amorphous In-Ga-Zn oxide (In:Ga:Zn = 4:1:1), O atom (neighbours In at 2.09 Å (which has 4 O), Zn at 2.22 Å (5 O), In at 2.22 Å (5 O), In at 2.28 Å (6 O)), defect-free, quenched sample 4 | r²SCAN (remark: not checked against measurements; a learned potential made the glass) | initial-state contribution to the O 1s binding energy shift from the average over O atoms in the defect-free film 0.60 eV
perovskite SrTiO3 with 1 Zn for Sr in 8 formula units, stress-free, space group Amm2, pseudocubic axes a ≤ b ≤ c, single domain at 0 K and fixed strain | r2SCAN+rVV10 with PBEsol's Born charges and ε∞ (remark: this method missed its lab check; the cell is polar, so this may be a frozen ferroelectric's response; omits the quantum motion that keeps real SrTiO3 non-polar) | average static permittivity ⟨ε_s⟩ 91.7 | a-axis static dielectric constant 180 | static permittivity ε_b 47.5 | static k value in the c direction 47.5
(0001)-oriented β-Si₃N₄ with 6.0 NH₂ and 6.0 NH surface species per nm², band of the N-H stretch of weakly hydrogen-bonded NH bonded to two Si (one mode per cell) at the reacting site before the step N-H* + SiMe2(NMe2)2 → N-SiMe2(NMe2)* + HNMe2, in-plane cell area of 1.5 nm² | rev-vdW-DF2 (remark: not checked against measurements) | infrared band strength per cell for out-of-plane polarisation 12 km/mol
a-InGaZnO₄, Zn atom (bonded to 4 O; 2.91 Å from the defect) at an O vacancy holding one H (charge -1; as H on metal; the missing O was bonded to 1 Ga and 2 Zn; nearest metals Zn at 1.9 Å, Ga at 2.0 Å, Zn at 2.1 Å, Ga at 2.6 Å and Zn at 2.9 Å) | r²SCAN (remark: not checked against measurements; a learned potential made the glass; metals trap two of the electrons, and in HSE06 such forms are almost never as stable as charge +1; includes a lasting rearrangement of the glass; without the cell's charged background, about 0.2 eV higher per unit of positive charge; with the core hole its sign may differ) | initial-state contribution to the Zn 1s binding energy shift from the average over Zn atoms in the defect-free film 0.00 eV | defect-induced initial-state shift in the Zn 1s binding energy of the same atom 0.07 eV
In-Zn-O in the amorphous phase (In:Zn at. ratio 1:5), Zn atom (bonded to 4 O; 3.45 Å from the defect) at interstitial H (charge -1; as H on metal; nearest metals Zn at 1.6 Å, Zn at 1.7 Å, Zn at 2.4 Å, Zn at 2.6 Å and Zn at 3.1 Å) | r²SCAN (remark: such values missed their lab check; a learned potential made the glass; usually not the lowest form at this charge) | ⁶⁷Zn NMR quadrupolar coupling parameter C_Q -9.7 MHz | EFG asymmetry parameter η 0.81
a-HfO₂ with a surface OH coverage of 6.7 per nm², MoCl5 adsorbed on a full inhibitor layer of aniline (bound by aniline + OH* → C6H6N* + H2O; 4.2 per nm²), less one molecule per cell,, 1.19 nm² slab cell, gas phase at 10 Pa | transition-state theory on optB88-vdW//r2SCAN+rVV10 (remark: not checked against measurements; one patch of a glass that a learned potential made; with estimated vibrations) | log10(equilibrium coverage) of the molecularly adsorbed species at 400 °C, as a fraction of sites and with reactions neglected -3.6
Pt(110) surface carrying 9.2 adsorbed chlorine atoms per nm², with no termination before adsorption, surface area of 0.87 nm² per cell | r2SCAN+rVV10 (remark: its electronic state is in doubt; r2SCAN+rVV10's magnetism here may be an artefact) | broken backbonds per supercell 0.0
a-Al₂O₃ with a surface OH coverage of 7.2 per nm², reaction Si2H6 → SiH2(SiH3)* + H*, 1.11 nm² slab cell, gas phase at 10 Pa | transition-state theory on rev-vdW-DF2//r2SCAN+rVV10 (remark: this method missed its lab check on sticking probabilities; a lower path may exist; includes a surface proton's move; one patch of a glass that a learned potential made; the saddle may be that of another motion; the slab has a lower form; with estimated vibrations) | log10 of the first-order rate constant for reaction of the adsorbed species, in s⁻¹, at 250 °C -1.1
amorphous 5:1:3 indium-gallium-zinc oxide, Ga atom (neighbours O at 1.82, 1.83 and 1.86 Å; nearest metal Zn at 2.84 Å; 1.65 Å from the defect) with the most spin in its sphere at an O vacancy (charge +1; the missing O was bonded to 1 In, 1 Ga and 1 Zn; nearest metals Ga at 1.6 Å, Zn at 1.7 Å, In at 2.3 Å, Zn at 3.4 Å and In at 3.5 Å) | LAK on r2SCAN geometries (remark: a learned potential made the glass; it may ionize in a larger cell; this form is never the stable one in HSE06) | l = 0 component of the spin population in the atom's PAW augmentation sphere 0.062 electrons | p-orbital spin population in the atom's PAW sphere 0.089 electrons | on-site d spin population (PAW sphere) 0.012 electrons
a-SiO₂ with a surface OH coverage of 4.1 per nm², reaction O-H* + HfCpCl3 → O-HfCl3* + CpH (HfCpCl3 = trichloro(cyclopentadienyl)hafnium) at a full inhibitor layer of (dimethylamino)trimethylsilane (bound by SiMe3(NMe2) + H* → SiC3H9* + C2H7N; 2.8 per nm²), less one molecule per cell,, 1.45 nm² slab cell, gas phase at 10 Pa | transition-state theory on rev-vdW-DF2//r2SCAN+rVV10 (remark: not checked against measurements; one patch of a glass that a learned potential made; the slab has a lower form; with estimated vibrations) | log10 of the first-order rate constant for reaction of the adsorbed species, in s⁻¹, at 250 °C -2.0
reaction Ru(C2H5)(Cp)* → Ru(C2H5)* + (Cp)* on Ru(10-15) | rev-vdW-DF2 (remark: this method missed its lab check) | E_a from the adsorbed reactant 0.20 eV
gas-phase dissociative electron attachment e⁻ + Ge(OH)(OtBu) → Ge(OtBu) + OH⁻ | PBE0-D3(BJ)//ωB97X-D3(BJ) (remark: not checked against measurements) | thermochemical reaction threshold ΔE(0 K) 2.79 eV
gas-phase dissociative electron attachment e⁻ + Si(iBu)F2 → SiF2 + iBu⁻ | ωB97M-V//ωB97X-D3(BJ) (remark: not checked against measurements) | thermochemical reaction threshold ΔE(0 K) 1.43 eV
reaction of Si(NH₂)₂F-NHSiH₃ (SiN cluster model) with liquid water to break the Si-N bond, associative pathway in pure water, 3 extra explicit H2O | PBE0-D3(BJ)/SMD//B3LYP-D4 (remark: this method missed its lab check) | ΔG_RC relative to isolated reactants (T = 25 °C) 10.8 kJ mol⁻¹ | Gibbs free energy of the first transition state (Si-O bond formation) relative to the separated reactants at 25 °C 39.8 kJ mol⁻¹ | ΔG for forming the first intermediate, an adduct, from the separate reactants at 25 °C 36.6 kJ mol⁻¹ | free energy of the second transition state (3 hydrogen transfers) with respect to the isolated reactants at 25 °C 51.1 kJ mol⁻¹ | relative Gibbs energy of the adduct INT2 (25 °C, separated reactants as zero) -26.2 kJ mol⁻¹ | Gibbs free energy of TS3 (H transfer) relative to the separated reactants at 25 °C 20.4 kJ mol⁻¹
reaction RuCp2(g) + Al(CH3)3(g) + 1.265 H2(g) → RuAl(s) + 37/17 CpH(g) + 36/17 CH4(g) | RPBE//rev-vdW-DF2 (remark: this method missed its lab check, putting depositions too far uphill) | reaction energy without zero-point or thermal corrections -2.22 eV | ΔG at 200 °C with each gas at 1 bar -2.60 eV | ΔG at 300 °C with each gas at 1 bar -2.72 eV | ΔG at 400 °C with each gas at 1 bar -2.82 eV
CH₂NH(a) → CHNH(a) + H(a) on the Al-terminated (110) face of Al₃Ta | harmonic transition-state theory on optB88-vdW//rev-vdW-DF2 (remark: the same calculation in rev-vdW-DF2 missed its lab check on barriers) | log10 of the forward rate constant in s⁻¹ at 200 °C 3.8 | log10 of the forward rate constant in s⁻¹ at 300 °C 5.4 | log10 of the forward rate constant in s⁻¹ at 400 °C 6.6 | log10 of the reaction probability per incident gas molecule at 300 °C -0.1
c-silicon, Pt–O complex (Pt_Si–Oᵢ), charge state 0 | r²SCAN (remark: such values missed their lab check; one k-point can split like atoms by about 0.3 eV; the frozen core may make Si's shifts 10 to 20% too large) | initial-state Si 2p core-level binding energy shift relative to the pristine crystal for an atom 1.3 Å from the defect center 0.48 eV | initial-state contribution to the Si 2p XPS binding-energy shift from the pristine crystal, averaged over 2 atoms 2.8 Å from the defect centre 0.11 eV | initial-state Si 2p core-level binding energy shift relative to the pristine crystal for an atom 2.9 Å from the defect center 0.33 eV | initial-state contribution to the Si 2p XPS binding-energy shift from the pristine crystal, averaged over 2 atoms 3.2 Å from the defect centre -0.17 eV | initial-state Si 2p core-level binding energy shift relative to the pristine crystal for an atom 3.4 Å from the defect center -0.09 eV | initial-state contribution to the Si 2p XPS binding-energy shift from the pristine crystal, averaged over 2 atoms 3.8 Å from the defect centre -0.20 eV
gaseous Si2F6⁻, doublet, anion of: hexafluorodisilane | ωB97X-D3(BJ) | lowest F Hirshfeld atomic charge -0.28 e | most positive F net atomic charge by Hirshfeld partitioning -0.25 e | Hirshfeld charge per Si atom 0.27 e | lowest Hirshfeld spin population (N_α − N_β) on one F atom 0.02 | highest F Hirshfeld spin population 0.07 | unpaired spin population on each silicon from Hirshfeld analysis 0.40
peroxide O-O dimer (self-trapped holes, defect charge +2) in amorphous In-Ga-O (2:1 In:Ga), localized within a few Å of an O site at the valence band maximum, originally coordinated by one Ga (1.81 Å) and two In (2.08, 2.14 Å) | HISS (remark: a learned potential made the glass; not checked against measurements, and a related check on crystals missed; one site in one model) | (0/2+) thermodynamic transition level below the conduction band edge 1.62 eV | (0/2+) thermodynamic transition level above the valence band edge 1.68 eV
gas-phase dissociative electron attachment e⁻ + SiMe(OMe) → Si(OMe)⁻ + CH3 | B2GP-PLYP-D3(BJ)//ωB97X-D3(BJ) (remark: not checked against measurements) | thermochemical reaction threshold ΔE(0 K) 2.68 eV
amorphous In-Ga-Zn oxide (In:Ga:Zn = 5:1:6), Zn atom (bonded to 5 O at 1.98 to 2.45 Å), defect-free, quenched sample 4 | HSE06 on r2SCAN geometries (remark: such values missed their lab check; a learned potential made the glass; the sign means little, as η is near 1) | ⁶⁷Zn NMR quadrupolar coupling parameter C_Q -23.2 MHz
hydroxylated monoclinic ZrO2(-111), with 4.5 bridging OH per nm², reaction [C5H7O2]* + MoO2Cl2 → Cl* + [C5H7O2]MoO2Cl* at a full inhibitor layer of acetylacetone (enol) (bound by Hacac + OH* → C5H7O2* + H2O; 3.0 per nm²), less one molecule per cell,, 1.33 nm² cell, gas at 10 Pa | transition-state theory on optB88-vdW//r2SCAN+rVV10 (remark: not checked against measurements; the product can fall back, so it assumes a further step that takes 1 s; the reference layer relaxed to a lower form; with estimated vibrations) | log10 of net reaction events per site per second at 250 °C, disregarding competing reactions -9.2 | log10 of net reaction events per site per second at 400 °C, disregarding competing reactions -10.5 | log10 of net reaction events per site per second at 550 °C, disregarding competing reactions -11.2
Rh(100) surface carrying 27.9 adsorbed oxygen atoms per nm², with no termination before adsorption, removal of one surface atom as Rh(g), surface area of 1.15 nm² per cell | rev-vdW-DF2//r2SCAN+rVV10 (remark: not checked against measurements; a rebuilt layer, which a real surface needn't reach; an upper bound; its electronic state is in doubt) | energy of removal at the most favourable site found, using surface ligands where any are needed 7.19 eV
GaCl₃ on clean Mo(110), coverage 0.89 per nm², reacted: split into Ga (on Mo) and 3 × Cl (on Mo), 3 Ga-Cl bonds opened | vdW-DF2 | shortest Ga-Mo bond length between adsorbate and surface 2.64 angstrom